Simulation summary

Compound & Space group & System & Theory & Remark & Result \\
\hline
TiMoTaSe6 & P3m1 & - & BEEF-vdW & - & volume 22.7 Å³/atom \\
Cu$_{2}$HgSnS$_{2}$Se$_{2}$ & C2, No. 5 & - & r2SCAN0 & doubtful: it includes the strain energy of another functional's geometry & energy relative to the Fmm2 order 9.386 meV/atom \\
YPd2Mg3 & P6/mmm & - & r2SCAN-L & - & density of states within about 0.2 eV of the Fermi level 0.569 states/eV per atom \\
W$_{2}$HfS$_{5}$Te & P3m1, No. 156 & - & r2SCAN+D3(BJ) & - & volume 20.3 Å³/atom \\
MgTaCo$_{4}$Ga$_{2}$ & P4/mmm, No. 123 & +0.75% uniaxial deformation along [110] & r2SCAN meta-GGA & - & lattice constant a 4.172 Å; lattice constant c 5.762 Å; density 9.613 g/cm³; mean distance to the nearest neighbour 2.529 Å; shortest distance from Mg to its first shell of neighbours 2.546 Å; longest distance from Mg to its first shell of neighbours 2.546 Å \\
ordered Cd$_{0.875}$Hg$_{0.125}$S$_{0.75}$Se$_{0.25}$ & P3m1, No. 156 & - & DFT (PBEsol) & doubtful: the gap is so narrow that the bands may be inverted & hole mass (harmonic mean over directions) 0.161 m_e \\
Pb$_{2}$ZnSnTe$_{4}$ & P2/m, No. 10 & - & SevenNet-l3i5 (machine-learned potential) & - & energy of formation -0.29 eV/atom \\
Ca$_{3}$MgC$_{4}$N$_{8}$ & R-3m, No. 166 & - & PET-MAD-S 1.6 (machine-learned potential) & - & energy of formation -0.99 eV/atom \\
NaIn$_{3}$As$_{2}$S$_{2}$ & P-4m2, No. 115 & - & BEEF-vdW & - & volume 29.1 Å³/atom \\
Na$_{2}$AgBiS$_{4}$ & P2, No. 3 & - & DFT (PBEsol) & - & energy of formation -0.51 eV/atom \\
NiPtIr$_{12}$ & P-1, No. 2 & - & r2SCAN meta-GGA & - & density of states within about 0.4 eV of the Fermi level 1.022 states/eV per atom \\
MgAl$_{10}$O$_{16}$ & R3m, No. 160 & +1.6% uniaxial deformation along [1-100] & DFT (PBEsol) & - & volume 9.4 Å³/atom \\